Calculated properties

r2SCAN with spin-orbit coupling run on NaSbTe2 in R-3m, rhombohedral, temperature: 300, doping: 21 finished: conductivity mass for n-type doping of 10²¹ cm⁻³ at 300 K = 0.61 m0, maximum n-type power factor at 300 K (τ = 10 fs) = 3.1 μW/(cm K²), best-axis power factor S²σ at optimal electron doping at 300 K for a relaxation time of 10 fs = 5.4 μW/(cm K²), hole transport effective mass at 300 K and a carrier density of 10²¹ cm⁻³ = 0.77 m0, power factor S²σ at optimal hole doping at 300 K for a relaxation time of 10 fs = 47.9 μW/(cm K²), (S²σ)_max for hole doping along the highest-PF axis (CRTA, τ = 10 fs, T = 300 K) = 61.3 μW/(cm K²)